Calculated properties

crystal & symmetry & system & method & DOS near EF (about ±0.4 eV) [states/eV per atom] \\
\hline
Zr8C4O & P-4m2 & neutral C vacancy (site 3 of 3), 26-atom cell & DFT (r2SCAN) & 0.562 \\